Computed values

CeFeGe3 in I4mm, at 2.5 GPa by PBEsol (remark: without LO-TO splitting) → highest zone-center phonon 344 cm⁻¹
Ba₂LaRuO₆ in R3̄ by PET-OMat-S (machine-learned potential) (remark: not the ground state; without LO-TO splitting) → highest zone-center phonon 705 cm⁻¹